Relaxed structures from a DFT study of the etch step (*N)2SiF2 + HF(g) + H2O(g) → (*N)SiF3 + *NH + H2O(g) (HF breaking the Si-N back bond, with H2O as the proton's relay; once the site has reacted with 1 HF; the site also has a dative bond to *NH) on amorphous Si3N4 with 4.3 NH2 and 4.3 NH per nm²

They can include metastable forms, forms that only their symmetry keeps from distorting, and reference structures, such as a clean host or a free molecule. Many lattices were held, and may come from another functional. Learned potentials proposed many of the starting structures, and made any amorphous part.

A slab (3 F, 30 H, 45 N, 1 O and 31 Si atoms), relaxed in r2SCAN+rVV10 with the first 39 atoms held:
110
Lattice="10.7284 0 0 0.5929 10.8538 0 0 0 22.5" pbc="T T F"
H 2.188 4.547 6
H 5.754 2.33 6.18
H 10.494 4.261 6.169
H 3.997 7.335 6.398
H 6.981 8.052 6.418
H 3.483 2.948 6.589
H 6.258 10.457 6.727
H 5.228 4.859 6.786
Si 1.007 4.577 6.898
H 1.956 8.568 7.009
H 10.335 1.802 7.179
N 3.734 6.919 7.282
Si 5.192 1.868 7.478
N 3.711 2.662 7.536
N 8.811 6.255 7.483
H 2.967 10.382 7.474
N 5.474 0.144 7.553
H 8.732 0.884 7.606
H 11.187 8.916 7.608
N 0.959 6.191 7.706
Si 7.428 7.49 7.714
N 8.138 0.096 7.828
Si 4.791 5.75 7.882
Si 2.231 7.385 7.867
N 10.335 8.554 8.019
N 1.193 3.546 8.275
Si 10.277 6.88 8.401
N 3.258 10.443 8.433
Si 10.619 2.415 8.501
N 6.178 6.616 8.522
Si 6.697 0.455 8.707
N 6.376 2.136 8.839
Si 2.889 3.427 8.774
Si 9.291 9.658 8.783
Si 8.696 4.95 8.914
N 7.897 8.588 8.904
N 9.094 3.269 8.985
N 3.942 4.813 9.137
N 2.371 7.853 9.543
Si 2.258 0.794 9.606
N 0.545 1.157 9.559
Si 3.478 9.265 9.648
Si 7.511 3.02 9.821
N 9.792 5.97 9.779
N 7.27 4.744 9.896
N 3.06 2.279 9.996
N 4.98 8.638 9.97
Si 6.624 8.947 10.01
Si 6.406 6.212 10.216
N 7.093 10.547 10.347
N 9.633 10.591 10.279
Si 3.929 5.072 10.821
N 3.433 10.586 10.806
Si 10.515 0.289 10.883
Si 2.033 7.055 11.12
N 4.99 6.264 11.209
N 6.889 7.656 11.165
N 2.332 5.302 11.326
Si 10.033 5.772 11.44
N 7.688 2.49 11.486
N 0.985 9.692 11.546
Si 8.426 10.349 11.482
Si 3.506 2.41 11.644
Si 4.828 7.962 11.627
N 0.437 7.029 11.732
N 4.586 3.758 11.801
N 10.465 4.126 11.803
N 3.106 8.027 12.123
N 9.01 8.788 12.141
N 4.684 1.358 12.246
N 10.42 1.362 12.262
Si 9.392 2.79 12.322
Si 10.668 8.564 12.335
Si 4.373 10.764 12.278
Si 6.131 2.815 12.423
Si 1.363 4.273 12.424
N 8.761 6.077 12.531
Si 7.922 7.542 12.549
N 2.113 2.718 12.585
H 4.413 4.19 12.747
N 5.243 9.332 12.673
H 8.206 5.279 12.827
Si 2.155 9.373 12.798
F 6.614 4.329 12.925
H 6.206 9.615 12.858
N 7.441 0.015 13.046
Si 1.207 1.385 13.25
N 2.904 10.851 13.301
H 6.984 0.833 13.397
N 0.849 8.819 13.809
H 8.509 10.366 13.781
F 6.253 2.309 13.975
N 9.071 3.134 13.967
N 1.221 4.896 14.017
N 7.123 7.592 14.05
H 0.626 5.709 14.121
H 6.295 8.134 14.246
H 9.3 4.068 14.28
H 8.243 2.793 14.434
F 4.084 4.453 14.412
H 2.101 5.05 14.499
H 0.948 8.136 14.548
H 7.154 6.754 14.611
N 0.92 1.692 14.928
H 3.839 3.57 14.905
H 4.01 1.72 15.05
H 0.186 2.378 15.092
H 0.692 0.842 15.435
H 2.543 2.181 15.372
O 3.517 2.408 15.517

A slab (3 F, 30 H, 45 N, 1 O and 31 Si atoms), relaxed in r2SCAN+rVV10 with the first 39 atoms held:
110
Lattice="10.7284 0 0 0.5929 10.8538 0 0 0 22.5" pbc="T T F"
H 2.188 4.547 6
H 5.754 2.33 6.18
H 10.494 4.261 6.169
H 3.997 7.335 6.398
H 6.981 8.052 6.418
H 3.483 2.948 6.589
H 6.258 10.457 6.727
H 5.228 4.859 6.786
Si 1.007 4.577 6.898
H 1.956 8.568 7.009
H 10.335 1.802 7.179
N 3.734 6.919 7.282
Si 5.192 1.868 7.478
N 3.711 2.662 7.536
N 8.811 6.255 7.483
H 2.967 10.382 7.474
N 5.474 0.144 7.553
H 8.732 0.884 7.606
H 11.187 8.916 7.608
N 0.959 6.191 7.706
Si 7.428 7.49 7.714
N 8.138 0.096 7.828
Si 4.791 5.75 7.882
Si 2.231 7.385 7.867
N 10.335 8.554 8.019
N 1.193 3.546 8.275
Si 10.277 6.88 8.401
N 3.258 10.443 8.433
Si 10.619 2.415 8.501
N 6.178 6.616 8.522
Si 6.697 0.455 8.707
N 6.376 2.136 8.839
Si 2.889 3.427 8.774
Si 9.291 9.658 8.783
Si 8.696 4.95 8.914
N 7.897 8.588 8.904
N 9.094 3.269 8.985
N 3.942 4.813 9.137
N 2.371 7.853 9.543
Si 2.254 0.792 9.607
N 0.542 1.157 9.558
Si 3.482 9.265 9.646
Si 7.515 3.017 9.814
N 9.783 5.973 9.784
N 7.267 4.739 9.889
N 3.045 2.281 9.998
N 4.985 8.636 9.972
Si 6.63 8.94 10.017
Si 6.405 6.201 10.218
N 7.092 10.542 10.348
N 9.633 10.596 10.279
Si 3.922 5.074 10.819
N 3.437 10.584 10.803
Si 10.513 0.3 10.888
Si 2.038 7.056 11.115
N 4.984 6.269 11.208
N 6.904 7.64 11.174
N 2.33 5.304 11.329
Si 10.051 5.771 11.444
N 7.69 2.467 11.466
N 0.987 9.703 11.54
Si 8.425 10.368 11.481
Si 3.497 2.41 11.644
Si 4.804 7.966 11.622
N 0.444 7.043 11.705
N 4.57 3.757 11.788
N 10.472 4.124 11.812
N 3.1 8.033 12.124
N 4.698 1.356 12.202
N 9.02 8.81 12.152
N 10.418 1.366 12.271
Si 9.368 2.796 12.318
Si 10.679 8.567 12.321
Si 4.37 10.772 12.282
Si 6.105 2.8 12.374
Si 1.367 4.277 12.441
Si 7.951 7.544 12.532
N 2.128 2.726 12.612
N 8.807 6.103 12.562
H 4.417 4.212 12.73
N 5.243 9.33 12.671
F 6.622 4.334 12.791
Si 2.152 9.389 12.794
H 6.211 9.626 12.803
N 7.407 0.024 13.047
H 8.466 5.307 13.096
N 2.307 0.01 13.294
Si 1.201 1.408 13.271
H 6.932 0.839 13.383
N 0.85 8.815 13.804
H 8.545 10.443 13.776
F 6.221 2.371 13.948
N 8.924 3.235 13.923
N 1.235 4.918 14.02
N 7.116 7.609 14.064
H 0.523 5.613 14.19
H 6.332 8.25 14.15
F 4.156 4.779 14.282
H 8.225 2.649 14.363
H 9.76 3.208 14.509
H 2.101 5.145 14.497
H 0.978 8.097 14.505
H 5.069 4.997 14.742
H 6.553 6.109 14.78
H 7.758 7.789 14.832
N 0.703 1.815 14.86
H 6.84 4.592 14.896
O 6.27 5.281 15.273
H 0.333 1.05 15.411
H 1.397 2.32 15.398

A slab (3 F, 30 H, 45 N, 1 O and 31 Si atoms), relaxed in r2SCAN+rVV10 with the first 39 atoms held:
110
Lattice="10.7284 0 0 0.5929 10.8538 0 0 0 22.5" pbc="T T F"
H 2.188 4.547 6
H 5.754 2.33 6.18
H 10.494 4.261 6.169
H 3.997 7.335 6.398
H 6.981 8.052 6.418
H 3.483 2.948 6.589
H 6.258 10.457 6.727
H 5.228 4.859 6.786
Si 1.007 4.577 6.898
H 1.956 8.568 7.009
H 10.335 1.802 7.179
N 3.734 6.919 7.282
Si 5.192 1.868 7.478
N 3.711 2.662 7.536
N 8.811 6.255 7.483
H 2.967 10.382 7.474
N 5.474 0.144 7.553
H 8.732 0.884 7.606
H 11.187 8.916 7.608
N 0.959 6.191 7.706
Si 7.428 7.49 7.714
N 8.138 0.096 7.828
Si 4.791 5.75 7.882
Si 2.231 7.385 7.867
N 10.335 8.554 8.019
N 1.193 3.546 8.275
Si 10.277 6.88 8.401
N 3.258 10.443 8.433
Si 10.619 2.415 8.501
N 6.178 6.616 8.522
Si 6.697 0.455 8.707
N 6.376 2.136 8.839
Si 2.889 3.427 8.774
Si 9.291 9.658 8.783
Si 8.696 4.95 8.914
N 7.897 8.588 8.904
N 9.094 3.269 8.985
N 3.942 4.813 9.137
N 2.371 7.853 9.543
Si 2.255 0.796 9.601
N 0.546 1.153 9.552
Si 3.478 9.265 9.649
Si 7.505 3.021 9.827
N 9.787 5.978 9.78
N 7.268 4.744 9.894
N 3.054 2.28 9.995
N 4.983 8.646 9.971
Si 6.629 8.95 10.013
Si 6.404 6.208 10.216
N 9.652 10.57 10.27
N 7.107 10.546 10.358
Si 3.919 5.077 10.816
N 3.433 10.593 10.807
Si 10.518 0.293 10.884
Si 2.038 7.06 11.124
N 4.987 6.262 11.209
N 6.875 7.658 11.17
N 2.326 5.306 11.318
Si 10.039 5.771 11.439
N 7.672 2.486 11.491
Si 8.457 10.337 11.478
Si 3.479 2.416 11.646
Si 4.84 7.963 11.627
N 0.994 9.705 11.572
N 0.446 7.027 11.743
N 4.559 3.761 11.795
N 10.479 4.125 11.777
N 3.116 8.035 12.129
N 9.012 8.759 12.124
N 4.694 1.375 12.228
N 10.401 1.382 12.238
Si 9.375 2.81 12.303
Si 10.674 8.56 12.347
Si 4.387 10.769 12.26
Si 6.091 2.733 12.439
Si 1.365 4.264 12.419
N 8.752 6.061 12.515
Si 7.919 7.521 12.544
N 2.096 2.699 12.597
H 4.41 4.189 12.728
N 5.258 9.345 12.671
Si 2.164 9.38 12.825
H 8.298 5.254 12.931
H 6.22 9.62 12.868
F 6.532 4.241 13.003
N 7.577 0.03 13.055
N 2.341 0.017 13.319
Si 1.153 1.374 13.268
H 7.356 0.935 13.413
N 0.856 8.812 13.816
H 8.663 10.342 13.75
N 9.028 3.212 13.926
F 6.31 2.189 13.983
N 1.263 4.901 14.01
N 7.104 7.571 14.033
H 0.999 5.876 14.085
H 9.602 3.943 14.33
H 6.291 8.121 14.256
H 8.13 3.121 14.373
H 2.071 4.712 14.593
H 0.922 8.191 14.609
F 3.99 3.836 14.712
H 7.254 6.818 14.686
H 3.361 0.845 14.818
N 0.612 1.519 14.856
H 10.479 2.018 15.029
H 3.88 2.893 14.972
H 4.822 1.251 15.09
O 3.915 1.434 15.376
H 1.238 1.501 15.646

A slab (3 F, 30 H, 45 N, 1 O and 31 Si atoms), relaxed in r2SCAN+rVV10 with the first 39 atoms held:
110
Lattice="10.7284 0 0 0.5929 10.8538 0 0 0 22.5" pbc="T T F"
H 2.188 4.547 6
H 5.754 2.33 6.18
H 10.494 4.261 6.169
H 3.997 7.335 6.398
H 6.981 8.052 6.418
H 3.483 2.948 6.589
H 6.258 10.457 6.727
H 5.228 4.859 6.786
Si 1.007 4.577 6.898
H 1.956 8.568 7.009
H 10.335 1.802 7.179
N 3.734 6.919 7.282
Si 5.192 1.868 7.478
N 3.711 2.662 7.536
N 8.811 6.255 7.483
H 2.967 10.382 7.474
N 5.474 0.144 7.553
H 8.732 0.884 7.606
H 11.187 8.916 7.608
N 0.959 6.191 7.706
Si 7.428 7.49 7.714
N 8.138 0.096 7.828
Si 4.791 5.75 7.882
Si 2.231 7.385 7.867
N 10.335 8.554 8.019
N 1.193 3.546 8.275
Si 10.277 6.88 8.401
N 3.258 10.443 8.433
Si 10.619 2.415 8.501
N 6.178 6.616 8.522
Si 6.697 0.455 8.707
N 6.376 2.136 8.839
Si 2.889 3.427 8.774
Si 9.291 9.658 8.783
Si 8.696 4.95 8.914
N 7.897 8.588 8.904
N 9.094 3.269 8.985
N 3.942 4.813 9.137
N 2.371 7.853 9.543
Si 2.254 0.79 9.624
N 0.538 1.166 9.58
Si 3.463 9.261 9.645
Si 7.512 3.045 9.782
N 9.777 5.968 9.779
N 7.241 4.755 9.855
N 3.111 2.26 10.004
N 4.964 8.633 9.997
Si 6.613 8.935 10.014
Si 6.404 6.233 10.208
N 7.065 10.544 10.321
N 9.603 10.625 10.289
Si 3.954 5.041 10.831
N 3.338 10.536 10.82
Si 10.498 0.288 10.91
Si 2.032 7.044 11.101
N 6.93 7.633 11.15
N 4.983 6.263 11.201
N 2.361 5.287 11.332
Si 10.053 5.78 11.435
N 7.766 2.734 11.503
Si 8.379 10.356 11.478
Si 4.76 7.943 11.644
N 0.909 9.675 11.581
Si 3.596 2.323 11.679
N 0.439 7.038 11.674
N 4.704 3.715 11.824
N 10.503 4.145 11.792
N 3.05 8 12.142
N 8.954 8.848 12.199
N 10.411 1.38 12.291
Si 9.438 2.843 12.315
Si 10.599 8.533 12.335
Si 4.202 10.661 12.339
N 4.498 1.186 12.445
Si 6.438 3.376 12.429
Si 1.403 4.252 12.404
N 2.14 2.705 12.543
N 8.851 6.145 12.575
Si 7.909 7.548 12.576
N 5.156 9.258 12.718
H 4.426 4.096 12.792
Si 2.044 9.306 12.846
H 6.108 9.608 12.823
N 7.243 0.203 12.905
H 6.415 0.787 12.938
F 6.65 4.869 12.911
H 8.576 5.381 13.18
Si 1.214 1.397 13.258
N 2.757 10.768 13.359
F 6.272 2.656 13.825
N 0.75 8.714 13.828
H 8.194 10.754 13.797
N 8.982 3.308 13.903
N 1.241 4.857 14.018
H 0.713 5.719 14.096
N 7.116 7.591 14.079
H 4.169 1.684 14.24
H 6.298 8.158 14.249
F 4.083 4.376 14.339
H 9.704 3.799 14.419
H 8.474 2.675 14.505
H 2.139 4.972 14.486
H 0.833 8.013 14.549
H 7.041 6.714 14.575
H 3.991 3.339 14.749
N 1.049 1.841 14.919
O 3.884 2.149 15.081
H 0.751 2.794 15.103
H 2.91 1.961 15.163
H 0.589 1.182 15.535

A slab (3 F, 28 H, 45 N and 31 Si atoms), relaxed in r2SCAN+rVV10 with the first 39 atoms held:
107
Lattice="10.7284 0 0 0.5929 10.8538 0 0 0 22.5" pbc="T T F"
H 2.188 4.547 6
H 5.754 2.33 6.18
H 10.494 4.261 6.169
H 3.997 7.335 6.398
H 6.981 8.052 6.418
H 3.483 2.948 6.589
H 6.258 10.457 6.727
H 5.228 4.859 6.786
Si 1.007 4.577 6.898
H 1.956 8.568 7.009
H 10.335 1.802 7.179
N 3.734 6.919 7.282
Si 5.192 1.868 7.478
N 3.711 2.662 7.536
N 8.811 6.255 7.483
H 2.967 10.382 7.474
N 5.474 0.144 7.553
H 8.732 0.884 7.606
H 11.187 8.916 7.608
N 0.959 6.191 7.706
Si 7.428 7.49 7.714
N 8.138 0.096 7.828
Si 4.791 5.75 7.882
Si 2.231 7.385 7.867
N 10.335 8.554 8.019
N 1.193 3.546 8.275
Si 10.277 6.88 8.401
N 3.258 10.443 8.433
Si 10.619 2.415 8.501
N 6.178 6.616 8.522
Si 6.697 0.455 8.707
N 6.376 2.136 8.839
Si 2.889 3.427 8.774
Si 9.291 9.658 8.783
Si 8.696 4.95 8.914
N 7.897 8.588 8.904
N 9.094 3.269 8.985
N 3.942 4.813 9.137
N 2.371 7.853 9.543
Si 2.24 0.79 9.619
N 0.527 1.144 9.579
Si 3.473 9.257 9.633
Si 7.528 3.026 9.794
N 9.801 5.946 9.776
N 7.257 4.73 9.87
N 3.081 2.244 10.008
N 4.961 8.619 10.017
Si 6.627 8.909 10.042
Si 6.417 6.186 10.21
N 9.63 10.534 10.308
N 7.063 10.533 10.361
Si 3.933 5.055 10.837
N 3.377 10.551 10.82
Si 10.504 0.274 10.92
Si 1.956 7.055 11.088
N 7.002 7.577 11.092
N 8.072 2.489 11.325
N 2.319 5.339 11.285
N 5.013 6.247 11.263
Si 10.038 5.742 11.438
Si 8.396 10.379 11.488
N 4.622 3.719 11.62
Si 4.685 7.914 11.626
N 0.909 9.675 11.635
Si 3.577 2.421 11.66
N 11.091 7.061 11.684
N 10.589 4.143 11.829
H 7.355 2.142 11.965
N 2.999 7.971 12.161
N 10.474 1.353 12.307
Si 9.518 2.836 12.258
N 8.897 8.854 12.314
Si 4.19 10.605 12.332
H 5.191 3.961 12.419
Si 1.48 4.294 12.429
Si 10.564 8.544 12.374
N 4.448 1.212 12.538
N 8.712 6.007 12.479
Si 7.895 7.484 12.529
N 2.157 2.692 12.594
N 5.206 9.256 12.613
Si 2.025 9.286 12.897
N 7.511 0.446 12.951
H 8.618 5.303 13.212
H 8.405 0.755 13.336
Si 1.22 1.391 13.28
N 2.796 10.744 13.388
H 5.651 9.082 13.51
H 7.783 10.605 13.623
N 8.901 3.271 13.812
N 0.734 8.686 13.876
N 1.547 5.093 13.952
H 2.204 5.856 14.039
N 7.029 7.603 14.027
Si 4.951 1.582 14.093
F 6.009 2.761 14.148
H 8.047 2.852 14.149
H 6.541 6.772 14.341
H 9.598 3.312 14.548
H 0.819 7.891 14.497
H 1.537 4.519 14.784
H 7.58 7.96 14.797
F 5.492 0.327 14.888
N 0.74 1.895 14.859
F 3.813 2.135 15.054
H 10.743 1.321 15.276
H 1.52 1.934 15.507

A slab (3 F, 28 H, 45 N and 31 Si atoms), relaxed in r2SCAN+rVV10 with the first 39 atoms held:
107
Lattice="10.7284 0 0 0.5929 10.8538 0 0 0 22.5" pbc="T T F"
H 2.188 4.547 6
H 5.754 2.33 6.18
H 10.494 4.261 6.169
H 3.997 7.335 6.398
H 6.981 8.052 6.418
H 3.483 2.948 6.589
H 6.258 10.457 6.727
H 5.228 4.859 6.786
Si 1.007 4.577 6.898
H 1.956 8.568 7.009
H 10.335 1.802 7.179
N 3.734 6.919 7.282
Si 5.192 1.868 7.478
N 3.711 2.662 7.536
N 8.811 6.255 7.483
H 2.967 10.382 7.474
N 5.474 0.144 7.553
H 8.732 0.884 7.606
H 11.187 8.916 7.608
N 0.959 6.191 7.706
Si 7.428 7.49 7.714
N 8.138 0.096 7.828
Si 4.791 5.75 7.882
Si 2.231 7.385 7.867
N 10.335 8.554 8.019
N 1.193 3.546 8.275
Si 10.277 6.88 8.401
N 3.258 10.443 8.433
Si 10.619 2.415 8.501
N 6.178 6.616 8.522
Si 6.697 0.455 8.707
N 6.376 2.136 8.839
Si 2.889 3.427 8.774
Si 9.291 9.658 8.783
Si 8.696 4.95 8.914
N 7.897 8.588 8.904
N 9.094 3.269 8.985
N 3.942 4.813 9.137
N 2.371 7.853 9.543
Si 2.241 0.79 9.618
N 0.528 1.144 9.574
Si 3.474 9.257 9.633
Si 7.526 3.035 9.784
N 9.802 5.943 9.777
N 7.25 4.735 9.857
N 3.086 2.245 10.011
N 4.959 8.614 10.011
Si 6.623 8.918 10.041
Si 6.416 6.195 10.212
N 9.62 10.551 10.302
N 7.062 10.542 10.355
Si 3.932 5.056 10.834
N 3.376 10.552 10.818
Si 10.497 0.275 10.916
Si 1.955 7.058 11.087
N 6.993 7.59 11.099
N 2.318 5.342 11.281
N 5.013 6.246 11.264
N 8.026 2.588 11.38
Si 10.034 5.745 11.442
Si 8.388 10.375 11.498
N 4.626 3.723 11.635
Si 4.689 7.914 11.631
N 0.908 9.678 11.629
Si 3.572 2.424 11.666
N 11.091 7.06 11.691
N 10.591 4.158 11.858
H 7.264 2.868 11.999
N 2.996 7.975 12.156
N 10.472 1.369 12.285
Si 9.523 2.842 12.28
N 8.908 8.859 12.308
Si 4.184 10.604 12.33
Si 1.487 4.305 12.439
Si 10.568 8.548 12.371
N 4.438 1.212 12.55
H 5.072 4.013 12.496
N 8.692 6.009 12.467
Si 7.898 7.5 12.534
N 2.156 2.701 12.599
N 5.178 9.253 12.619
Si 2.025 9.292 12.893
N 7.482 0.323 12.964
H 7.374 1.316 12.981
H 8.617 5.327 13.223
Si 1.208 1.398 13.269
H 5.771 9.157 13.434
N 2.786 10.756 13.381
H 8.617 10.842 13.747
N 8.93 3.304 13.842
N 0.733 8.697 13.874
N 1.586 5.092 13.966
H 2.17 5.915 14.027
N 7.059 7.628 14.033
Si 4.9 1.541 14.125
F 6.072 2.617 14.168
H 8.206 2.767 14.299
H 6.631 6.808 14.441
H 9.683 3.46 14.504
H 0.813 7.912 14.508
H 1.671 4.515 14.791
H 7.497 8.187 14.752
F 5.346 0.271 14.943
N 0.73 1.895 14.851
F 3.804 2.222 15.049
H 10.695 1.357 15.245
H 1.498 1.889 15.513

A slab (2 F, 27 H, 45 N and 31 Si atoms), relaxed in r2SCAN+rVV10 with the first 39 atoms held:
105
Lattice="10.7284 0 0 0.5929 10.8538 0 0 0 25" pbc="T T F"
H 2.188 4.547 6
H 5.754 2.33 6.18
H 10.494 4.261 6.169
H 3.997 7.335 6.398
H 6.981 8.052 6.418
H 3.483 2.948 6.589
H 6.258 10.457 6.727
H 5.228 4.859 6.786
Si 1.007 4.577 6.898
H 1.956 8.568 7.009
H 10.335 1.802 7.179
N 3.734 6.919 7.282
Si 5.192 1.868 7.478
N 3.711 2.662 7.536
N 8.811 6.255 7.483
H 2.967 10.382 7.474
N 5.474 0.144 7.553
H 8.732 0.884 7.606
H 11.187 8.916 7.608
N 0.959 6.191 7.706
Si 7.428 7.49 7.714
N 8.138 0.096 7.828
Si 4.791 5.75 7.882
Si 2.231 7.385 7.867
N 10.335 8.554 8.019
N 1.193 3.546 8.275
Si 10.277 6.88 8.401
N 3.258 10.443 8.433
Si 10.619 2.415 8.501
N 6.178 6.616 8.522
Si 6.697 0.455 8.707
N 6.376 2.136 8.839
Si 2.889 3.427 8.774
Si 9.291 9.658 8.783
Si 8.696 4.95 8.914
N 7.897 8.588 8.904
N 9.094 3.269 8.985
N 3.942 4.813 9.137
N 2.371 7.853 9.543
Si 2.257 0.794 9.606
N 0.546 1.157 9.56
Si 3.478 9.269 9.652
Si 7.507 3.02 9.826
N 9.797 5.968 9.784
N 7.269 4.745 9.897
N 3.062 2.278 9.989
N 4.979 8.638 9.967
Si 6.623 8.949 10.009
Si 6.403 6.21 10.216
N 7.097 10.546 10.349
N 9.639 10.583 10.276
Si 3.915 5.085 10.808
N 3.442 10.594 10.81
Si 10.515 0.29 10.888
Si 2.029 7.064 11.118
N 4.987 6.262 11.214
N 6.877 7.659 11.167
N 2.315 5.31 11.293
Si 10.039 5.764 11.45
N 7.675 2.485 11.489
N 0.989 9.691 11.549
Si 8.436 10.338 11.478
Si 3.487 2.407 11.639
Si 4.831 7.966 11.626
N 4.555 3.765 11.793
N 10.482 4.123 11.823
N 0.443 7.02 11.759
N 3.108 8.03 12.124
N 9.016 8.767 12.125
N 4.701 1.372 12.217
N 10.405 1.363 12.259
Si 9.387 2.789 12.318
Si 10.672 8.562 12.342
Si 4.38 10.772 12.291
Si 6.098 2.733 12.434
Si 1.4 4.267 12.412
N 8.741 6.059 12.517
Si 7.92 7.531 12.54
N 2.098 2.688 12.572
H 4.41 4.232 12.7
N 5.25 9.338 12.671
H 8.19 5.261 12.819
Si 2.159 9.382 12.807
H 6.213 9.613 12.866
F 6.537 4.26 12.987
N 8.072 10.849 13.05
N 2.321 0.004 13.31
Si 1.185 1.372 13.28
H 7.068 0.826 13.426
N 0.849 8.829 13.812
H 8.561 10.331 13.765
F 6.279 2.223 13.984
N 9.039 3.152 13.959
N 1.582 4.944 13.973
N 7.108 7.582 14.032
H 1.273 5.886 14.161
H 9.304 4.081 14.257
H 6.302 8.141 14.259
H 8.164 2.88 14.384
H 0.923 8.193 14.593
H 7.262 6.833 14.688
H 1.444 4.324 14.761
N 0.74 1.686 14.886
H 10.517 1.98 15.065
H 1.127 1.092 15.603

A slab (3 F, 30 H, 45 N, 1 O and 31 Si atoms), relaxed in r2SCAN+rVV10 with the first 39 atoms held:
110
Lattice="10.7284 0 0 0.5929 10.8538 0 0 0 25" pbc="T T F"
H 2.188 4.547 6
H 5.754 2.33 6.18
H 10.494 4.261 6.169
H 3.997 7.335 6.398
H 6.981 8.052 6.418
H 3.483 2.948 6.589
H 6.258 10.457 6.727
H 5.228 4.859 6.786
Si 1.007 4.577 6.898
H 1.956 8.568 7.009
H 10.335 1.802 7.179
N 3.734 6.919 7.282
Si 5.192 1.868 7.478
N 3.711 2.662 7.536
N 8.811 6.255 7.483
H 2.967 10.382 7.474
N 5.474 0.144 7.553
H 8.732 0.884 7.606
H 11.187 8.916 7.608
N 0.959 6.191 7.706
Si 7.428 7.49 7.714
N 8.138 0.096 7.828
Si 4.791 5.75 7.882
Si 2.231 7.385 7.867
N 10.335 8.554 8.019
N 1.193 3.546 8.275
Si 10.277 6.88 8.401
N 3.258 10.443 8.433
Si 10.619 2.415 8.501
N 6.178 6.616 8.522
Si 6.697 0.455 8.707
N 6.376 2.136 8.839
Si 2.889 3.427 8.774
Si 9.291 9.658 8.783
Si 8.696 4.95 8.914
N 7.897 8.588 8.904
N 9.094 3.269 8.985
N 3.942 4.813 9.137
N 2.371 7.853 9.543
Si 2.261 0.795 9.606
N 0.547 1.162 9.564
Si 3.477 9.264 9.649
Si 7.51 3.021 9.817
N 9.796 5.958 9.776
N 7.27 4.746 9.896
N 3.067 2.279 9.993
N 4.98 8.638 9.966
Si 6.623 8.951 10.008
Si 6.408 6.214 10.214
N 7.093 10.549 10.345
N 9.634 10.593 10.28
Si 3.932 5.071 10.824
N 3.435 10.587 10.805
Si 10.516 0.29 10.885
Si 2.032 7.057 11.12
N 4.994 6.263 11.21
N 6.887 7.662 11.165
N 2.341 5.302 11.349
Si 10.035 5.778 11.443
N 7.691 2.495 11.482
Si 8.425 10.35 11.483
Si 3.51 2.408 11.642
Si 4.829 7.962 11.623
N 0.989 9.704 11.555
N 0.427 7.048 11.687
N 4.595 3.756 11.805
N 10.457 4.129 11.824
N 3.109 8.027 12.118
N 9.014 8.797 12.148
N 4.685 1.353 12.245
N 10.417 1.357 12.271
Si 9.398 2.781 12.318
Si 10.674 8.563 12.329
Si 4.372 10.76 12.278
Si 6.135 2.809 12.425
Si 1.363 4.28 12.433
N 8.75 6.082 12.52
Si 7.923 7.553 12.547
N 2.109 2.711 12.568
H 4.421 4.196 12.748
H 8.137 5.298 12.727
N 5.243 9.33 12.671
Si 2.154 9.362 12.805
F 6.633 4.323 12.933
H 6.206 9.611 12.854
N 7.43 0.022 13.044
Si 1.216 1.378 13.245
N 2.906 10.844 13.307
H 6.919 0.809 13.391
N 0.859 8.778 13.807
H 8.463 10.35 13.785
F 6.235 2.314 13.98
N 9.089 3.061 13.994
N 1.241 5.04 13.955
N 7.116 7.605 14.043
H 8.724 3.979 14.218
H 6.271 8.119 14.235
H 8.486 2.381 14.445
F 4.09 4.527 14.395
H 0.409 4.904 14.508
H 2.074 5.154 14.516
H 0.978 8.005 14.451
H 7.211 6.803 14.648
N 0.92 1.696 14.921
H 3.844 3.651 14.882
H 4.029 1.791 15.024
H 0.142 2.335 15.079
H 0.759 0.842 15.447
H 2.56 2.235 15.351
O 3.527 2.471 15.495
